DFT results

Al(CH3CH(CH2)CH3)2(iPr-amd) adsorbed on Al/Ni-terminated NiAl(110), iPr-amd: N,N'-diisopropylacetamidinate / rev-vdW-DF2 (remark: this method missed its lab check on binding energies) / harmonic free energy of adsorption at 10 Pa (200 °C) 0.38 eV / harmonic free energy of adsorption at 10 Pa (300 °C) 0.68 eV / harmonic free energy of adsorption at 10 Pa (400 °C) 0.98 eV
Nb(N(CH<sub>3</sub>)<sub>2</sub>)5 adsorbate on the Si-terminated NbSi<sub>2</sub>(10-12) slab / rev-vdW-DF2 (remark: this method missed its lab check on binding energies) / harmonic free energy of adsorption at 10 Pa (200 °C) 0.48 eV / harmonic free energy of adsorption at 10 Pa (300 °C) 0.77 eV / harmonic free energy of adsorption at 10 Pa (400 °C) 1.06 eV
AlBr<sub>3</sub>(ads) on Al<sub>3</sub>Ti(110) with Al termination / optB88-vdW//rev-vdW-DF2 (remark: the same calculation in rev-vdW-DF2 missed its lab check on binding energies) / harmonic free energy of adsorption at 10 Pa (200 °C) -0.88 eV / harmonic free energy of adsorption at 10 Pa (300 °C) -0.63 eV / harmonic free energy of adsorption at 10 Pa (400 °C) -0.37 eV
N<sub>2</sub>O_ads on rhodium (111) / rev-vdW-DF2 (remark: this method missed its lab check on binding energies) / harmonic free energy of adsorption at 10 Pa (200 °C) 0.57 eV / harmonic free energy of adsorption at 10 Pa (300 °C) 0.81 eV / harmonic free energy of adsorption at 10 Pa (400 °C) 1.05 eV
c-[CH(SiH<sub>3</sub>)CHCHCHCH] adsorbed on NiSi<sub>2</sub>(111) with Si termination / optB88-vdW//rev-vdW-DF2 (remark: the same calculation in rev-vdW-DF2 missed its lab check on binding energies) / harmonic free energy of adsorption at 10 Pa (200 °C) 0.04 eV / harmonic free energy of adsorption at 10 Pa (300 °C) 0.33 eV / harmonic free energy of adsorption at 10 Pa (400 °C) 0.61 eV
C<sub>2</sub>H<sub>4</sub>_ads on molybdenum (110) / optB88-vdW//rev-vdW-DF2 (remark: the same calculation in rev-vdW-DF2 missed its lab check on binding energies) / harmonic free energy of adsorption at 10 Pa (200 °C) -0.47 eV / harmonic free energy of adsorption at 10 Pa (300 °C) -0.22 eV / harmonic free energy of adsorption at 10 Pa (400 °C) 0.04 eV
SiCl<sub>3</sub>CH<sub>3</sub> adsorbate on Ni-terminated δ-Ni<sub>2</sub>Si(100) (lattice axes b < a < c) / rev-vdW-DF2 (remark: this method missed its lab check on binding energies) / harmonic free energy of adsorption at 10 Pa (200 °C) 0.22 eV / harmonic free energy of adsorption at 10 Pa (300 °C) 0.47 eV / harmonic free energy of adsorption at 10 Pa (400 °C) 0.72 eV
CO<sub>2</sub> adsorbed on the Al/Co-terminated CoAl(110) surface / rev-vdW-DF2 (remark: this method missed its lab check on binding energies) / harmonic free energy of adsorption at 10 Pa (200 °C) 0.28 eV / harmonic free energy of adsorption at 10 Pa (300 °C) 0.53 eV / harmonic free energy of adsorption at 10 Pa (400 °C) 0.77 eV